Calculated properties

transition-state theory on r²SCAN+rVV10 gives Mo(CO)6 adsorbed on a full inhibitor layer of trimethoxy(propyl)silane (bound by Si(nPr)(OMe)3 → SiC5H13O2* + CH2O* + ½ H2; 2.0 per nm²) on bare molybdenum(110) (supercell area of 1.54 nm²) (remark: not checked against measurements; with estimated vibrations) an Arrhenius parameter E_a of molecular desorption at 250 °C of 0.45 eV, a log10(ν_des / s⁻¹) for desorption of the intact molecule at 250 °C of 16.4, a log10 of the rate constant for non-dissociative desorption in s⁻¹ at 150 °C of 11.1, a log10 of the rate constant for non-dissociative desorption in s⁻¹ at 250 °C of 12.1 and a log10 of the rate constant for non-dissociative desorption in s⁻¹ at 350 °C of 12.8.
r²SCAN + transition-state theory with r²SCAN vibrations predicts that Al8Mo3 (space group No. 12) (Al-rich by 0.2 at.%, β = 101°) (remark: this method missed its lab check on diffusion in compounds; a lower path may exist; uses lower magnetic states in which it wasn't relaxed) has an activation energy for net-transport (non-tracer) diffusion of whole formula units along the c axis at 300 °C of 4.85 eV, a log10[D_f.u. (cm² s⁻¹)] for net mass transport, not tracer diffusion, at 100 °C, ∥ c of -65.5, a log10[D_f.u. (cm² s⁻¹)] for net mass transport, not tracer diffusion, at 300 °C, ∥ c of -42.6, a log10[D_f.u. (cm² s⁻¹)] for net mass transport, not tracer diffusion, at 400 °C, ∥ c of -36.3, a pre-exponential term of the formula-unit diffusion coefficient for net transport in the c direction (not a tracer diffusivity) of 1 cm²/s and a c-axis activation volume for net diffusive transport of whole formula units (not tracer diffusion) of 0.97 atomic volumes.
ωB97M-V/SMD//B3LYP-D4 predicts that Si-O bond breaking by HF(aq) in SiO2 modeled as a Si(OSiH3)(OH)2-OSiH3 cluster (4 added explicit waters, c(etchant) = 1 mol/L, along the associative path) (remark: this method missed its lab check) has a free energy of the pre-reaction complex with respect to the isolated reactants at 25 °C of 20.2 kJ mol⁻¹, an activation free energy from the separated reactants to the first transition state (Si–F bond formation) at 25 °C of 59.5 kJ mol⁻¹, a Gibbs energy change from the separated reactants to the first intermediate (adduct) at 25 °C of 41.9 kJ mol⁻¹, a relative Gibbs energy of the adduct INT2 (25 °C, separated reactants as zero) of 45.2 kJ mol⁻¹, a Gibbs energy of the third reaction intermediate (adduct) minus the summed Gibbs energies of the individual reactants at 25 °C of 43.6 kJ mol⁻¹ and a free energy of the product complex with respect to the isolated reactants at 25 °C of 17.0 kJ mol⁻¹.
rev-vdW-DF2//r²SCAN+rVV10 predicts that TMA on the clean AlN(10-10) surface (molecular adsorption, coverage 1.08 nm⁻²) (remark: not checked against measurements; at best metastable, as a reacted form is lower in r2SCAN+rVV10) has a binding energy relative to ½ Al2Me6(g) (negative = more stable than the free dimer) of -2.27 eV.
hybrid DFT (HSE06) gives interstitial H in amorphous In-Ga oxide (In:Ga = 1:2) (180-atom sample no. 6, Fermi level at the conduction band minimum, against ½H2) (remark: a learned potential made the glass; the activation energy is too high, to judge by measurements) a sum of the lowest formation energy and the long-range migration barrier, charge +1 of 0.51 eV.
DFT-PBEsol gives AlB2-type LuB2 an a-axis lattice constant of 3.210 Å and a c of 3.652 Å. As measured, it has a = 3.246, c = 3.704 Å (hexagonal).
LAK on r²SCAN geometries gives an O atom (neighbours Ga at 1.92 Å (which has 4 O), In at 2.12 Å (5 O), In at 2.15 Å (5 O); 2.53 Å from the defect) at an O vacancy (charge 0; the missing O was bonded to 3 Ga; nearest metals Ga at 1.5 Å, Ga at 1.7 Å, Ga at 2.5 Å, In at 3.0 Å and Ga at 3.3 Å) in non-crystalline In-Ga oxide of metal composition In:Ga = 1:1 (remark: such values missed their lab check; a learned potential made the glass; the sign means little, as η is near 1) an oxygen-17 quadrupolar coupling C_Q of 3.79 MHz and an EFG asymmetry parameter η of 0.92.
r²SCAN on r²SCAN+rVV10 geometries predicts that a W atom (in Cl3OW; bonded to O and 3 Cl, and to 2 Ir of the surface) of reacted WOCl4 (split into Cl3OW (on Ir) and Cl (on Ir)) on bare Ir(111) (coverage 0.98 per nm²) (remark: other products may be lower) has a ground-state QTAIM charge of W of 2.04 e, a q_Bader(W) with the core hole (hole charge included) of 1.58 e and an extra electrons in the adsorbate's Bader volumes with the core hole relative to the ground state (overestimate of charge transfer) of 1.21.
HSE06-D3//r²SCAN+rVV10 gives AlMe3 adsorbed on Ge(111), with one H on each top Ge atom (coverage 0.80 per nm², intact) (remark: not checked against measurements; counts from the monomer, though the vapour can be largely dimers) an adsorption energy E_ads (negative = exothermic) of -0.60 eV.
HSE06 + transition-state theory with r²SCAN prefactors gives interstitial H in amorphous In-Ga-Zn oxide (In:Ga:Zn = 1:4:1) (174-atom sample no. 2) (remark: a learned potential made the glass; the activation energy is too high, to judge by measurements) a log10(D [cm²/s]) (q = +1, T = 100 °C) of -19.7, a log10(D [cm²/s]) (q = +1, T = 200 °C) of -15.9, a log10(D [cm²/s]) (q = +1, T = 300 °C) of -13.4 and a log10(D [cm²/s]) (q = +1, T = 400 °C) of -11.7.
LC-ωPBE-D3(BJ)/SMD//B3LYP-D4 with no outer waters gives the aqueous conversion of [Bi(C2H8N2)(H2O)5]³⁺ (distorted pentagonal bipyramidal, singlet, ligand bound by 2 amine N) to [Bi(C2H9N2)(OH)(H2O)4]³⁺ (pentagonal pyramidal, singlet, ligand bound by 1 amine N, protonated at amine N) (balanced by liquid water; ligand, in any protonation state: ethylenediamine) (remark: not checked against measurements) a standard Gibbs energy change (ΔG°, 25 °C) of 7.1 kJ mol⁻¹.
hybrid DFT (HSE06) predicts that the Cl_O defect in amorphous InGaZnO4 (O site originally coordinated by Ga (1.83 Å) and three In (2.11, 2.18 and 2.27 Å)) (remark: a learned potential made the glass; not checked against measurements; one site in one model; the ion has left its site, so it's more like an interstitial near a neutral vacancy; includes a lasting rearrangement of the glass; a lower form of another sort isn't counted) has a (-1/+1) CTL below the CBM of 0.25 eV.
DD-r²SCAN predicts that the point defect Mn_Hf in monoclinic HfO2 (space group No. 14) (spin-polarized, total moment 5 μB at charge state +2 and 4 μB at charge state +1) (remark: the spin is unsure; the host itself traps this carrier about as well) has a (+1/+2) CTL above the VBM of 0.78 eV and a (+1/+2) CTL below the CBM of 5.80 eV.
r²SCAN on r²SCAN+rVV10 geometries gives a polar o-phase (Pca21) ZrO2 (010) film with 2 layers of metal ions and vacuum on both sides (polar along c, each face carrying 2 H2O per 27 Å² surface cell) (remark: not checked against measurements) a total energy referenced to the bulk monoclinic (P21/c) crystal and isolated H2O molecules at T = 0 K of -55.2 meV per cation and an energy of the uncleaved crystal above the bulk monoclinic phase (space group P21/c) of 50.0 meV per cation.
DFT (r2SCAN) predicts that an O vacancy near the interface of amorphous ZrO2 on amorphous Al2O3 (0.1 Å into the amorphous Al2O3 from interface 1, at a site bonded to 1 Al + 2 Zr) (remark: one site in one model; a metastable level in HSE06; the glass itself may hold the carrier; a nearby site is lower; a lower state of another sort isn't counted; the same calculation in HSE06 missed its lab check) has a (0/-1) charge transition level above the a-ZrO2 VBM of 3.66 eV.
DD-PBE0 on HSE06 geometries predicts that an Al_Si-F_O pair in α-quartz SiO2 (space group No. 154) (charge -1, spin 1/2, about C1 symmetry, nucleus: Si with 3 O at 1.63 to 1.65 Å, with the most spin) (remark: this charge is never the stable one) has an integrated spin magnetization in the atom's Voronoi volume of 0.561 electrons.